{"formula": "HfZr₂GeO₈", "sg": "Cmmm", "xc": "DFT-r2SCAN", "density [g/cm³]": 6.550, "mean distance to the nearest neighbour [Å]": 1.984, "lattice constant a [Å]": 6.691, "lattice constant b [Å]": 6.736, "lattice constant c [Å]": 6.317, "mean distance from the Zr site to its 6 nearest neighbours [Å]": 2.094}
{"formula": "Ta₃VCo₂", "sg": "Fmm2", "case": "+0.5% [001] uniaxial strain", "xc": "DFT-r2SCAN", "volume [Å³/atom]": 14.6}
{"formula": "CrFeRhGe", "sg": "F4̄3m", "xc": "MACE-MPA-0 (machine-learned potential)", "volume [Å³/atom]": 13.1}
{"formula": "Ag2InSbSe4", "sg": "F222", "xc": "DFT-HSE06", "computed band gap [eV]": 0.00}